r²SCAN run on W occupying a Co site at the coincidence-site-lattice Σ5 (310)[001] symmetric tilt boundary in fluorite CoSi2, solute on the Co site 1.4 Å away from the interface plane, boundary area of 0.89 nm² per solute atom (remark: not checked against measurements; a lower, rearranged form isn't counted) finished: segregation energy from its most stable form, off the lattice sites beside an empty Co site, in bulk CoSi2 (negative if bound) = -1.30 eV